DFT results

Compound & Symmetry & Theory & Result \\
\hline
Co$_2$CrTe$_6$ & R3 & r2SCAN meta-GGA & electrons per atom (filled shells, Co 3d) 8.0; band centre from the Fermi level (filled shells, Co 3d) -1.71 eV; electrons per atom (filled shells, Cr 3d) 5.0; band centre from the Fermi level (filled shells, Cr 3d) -2.17 eV; electrons per atom (filled shells, Te 5s) 1.9; band centre from the Fermi level (filled shells, Te 5s) -11.46 eV \\
ZrCoZn3 & P21/m & r2SCAN meta-GGA & electrons per atom (filled shells, Zr 4d) 3.6; band centre from the Fermi level (filled shells, Zr 4d) -2.00 eV; electrons per atom (filled shells, Co 3d) 7.9; band centre from the Fermi level (filled shells, Co 3d) -2.21 eV; electrons per atom (filled shells, Zn 3d) 9.9; band centre from the Fermi level (filled shells, Zn 3d) -7.48 eV \\
C11H15Cl2NO6 & P-1 & r2SCAN+rVV10 & electrons per atom (filled shells, N 2p) 3.3; band centre from the valence band top (filled shells, N 2p) -7.75 eV; electrons per atom (filled shells, Cl 3p) 5.1; band centre from the valence band top (filled shells, Cl 3p) -3.64 eV \\
FeRhPtZn & F$\bar{4}$3m & r2SCAN meta-GGA & electrons per atom (filled shells, Fe 3d) 6.4; band centre from the Fermi level (filled shells, Fe 3d) -4.21 eV; electrons per atom (filled shells, Rh 4d) 8.6; band centre from the Fermi level (filled shells, Rh 4d) -2.92 eV; electrons per atom (filled shells, Pt 5d) 9.2; band centre from the Fermi level (filled shells, Pt 5d) -4.12 eV \\
Fr$_2$HgSe$_2$ & Pbam & r2SCAN+rVV10 & electrons per atom (filled shells, Hg 5d) 9.9; band centre from the valence band top (filled shells, Hg 5d) -6.59 eV; electrons per atom (filled shells, Se 4p) 5.1; band centre from the valence band top (filled shells, Se 4p) -0.97 eV \\
SrAu$_4$In$_2$Al & R$\bar{3}$m & r2SCAN meta-GGA & electrons per atom (filled shells, Au 5d) 9.7; band centre from the Fermi level (filled shells, Au 5d) -5.05 eV; electrons per atom (filled shells, In 5s) 1.4; band centre from the Fermi level (filled shells, In 5s) -5.53 eV; electrons per atom (filled shells, In 5p) 2.4; band centre from the Fermi level (filled shells, In 5p) -3.27 eV \\
K$_4$TlBr$_5$ & I4/m & r2SCAN+rVV10 & electrons per atom (filled shells, K 3p) 6.0; band centre from the valence band top (filled shells, K 3p) -12.45 eV; electrons per atom (filled shells, Tl 6s) 1.9; band centre from the valence band top (filled shells, Tl 6s) -3.51 eV; electrons per atom (filled shells, Tl 6p) 0.9; electrons per atom (filled shells, Br 4p) 5.7 \\
BaAg$_9$In$_4$ & I4/mcm & r2SCAN meta-GGA & electrons per atom (filled shells, Ba 5p) 6.0; band centre from the Fermi level (filled shells, Ba 5p) -14.03 eV; electrons per atom (filled shells, Ag 4d) 9.8; band centre from the Fermi level (filled shells, Ag 4d) -4.91 eV; electrons per atom (filled shells, In 5s) 1.4; band centre from the Fermi level (filled shells, In 5s) -5.62 eV \\
KScBr$_4$ & C2/c & r2SCAN+rVV10 & electrons per atom (filled shells, K 3p) 6.0; band centre from the valence band top (filled shells, K 3p) -12.16 eV; electrons per atom (filled shells, Sc 3d) 1.5; electrons per atom (filled shells, Br 4p) 5.5; band centre from the valence band top (filled shells, Br 4p) -1.58 eV \\
NpO(AsO4) & C2/c & r2SCAN meta-GGA & electrons per atom (filled shells, As 4p) 1.1; band centre from the valence band top (filled shells, As 4p) -5.70 eV; electrons per atom (filled shells, O 2p) 4.7; band centre from the valence band top (filled shells, O 2p) -3.33 eV \\
RbGaAl2Br8 & R-3 & r2SCAN+rVV10 & electrons per atom (filled shells, Rb 4p) 6.0; band centre from the valence band top (filled shells, Rb 4p) -9.82 eV; electrons per atom (filled shells, Ga 4s) 2.0; band centre from the valence band top (filled shells, Ga 4s) -2.59 eV; electrons per atom (filled shells, Ga 4p) 0.8; electrons per atom (filled shells, Al 3p) 1.6 \\
EuMo$_2$Ge$_2$N & P4/mmm & r2SCAN meta-GGA & electrons per atom (filled shells, Eu 5d) 1.7; band centre from the Fermi level (filled shells, Eu 5d) -3.80 eV; electrons per atom (filled shells, Eu 4f) 6.8; band centre from the Fermi level (filled shells, Eu 4f) -0.52 eV; electrons per atom (filled shells, Mo 4d) 5.0; band centre from the Fermi level (filled shells, Mo 4d) -2.99 eV \\
Ce$_2$N$_2$S & P$\bar{3}$m1 & r2SCAN meta-GGA & electrons per atom (filled shells, S 3p) 4.6; band centre from the valence band top (filled shells, S 3p) -2.13 eV \\
Hf$_4$Ta$_2$Al$_3$C$_3$ & C2/c & r2SCAN meta-GGA & electrons per atom (filled shells, C 2p) 3.3; band centre from the Fermi level (filled shells, C 2p) -4.04 eV \\
MoCoNi$_2$ & I$\bar{4}$m2 & r2SCAN meta-GGA & electrons per atom (filled shells, Mo 4d) 5.4; band centre from the Fermi level (filled shells, Mo 4d) -3.31 eV; electrons per atom (filled shells, Co 3d) 7.8; band centre from the Fermi level (filled shells, Co 3d) -2.42 eV; electrons per atom (filled shells, Ni 3d) 8.8; band centre from the Fermi level (filled shells, Ni 3d) -2.29 eV \\
Y$_2$NiAl$_7$ & I4$_1$md & r2SCAN meta-GGA & electrons per atom (filled shells, Y 4d) 2.2; band centre from the Fermi level (filled shells, Y 4d) -2.39 eV; electrons per atom (filled shells, Ni 3d) 9.0; band centre from the Fermi level (filled shells, Ni 3d) -2.32 eV; electrons per atom (filled shells, Al 3p) 2.3; band centre from the Fermi level (filled shells, Al 3p) -3.56 eV \\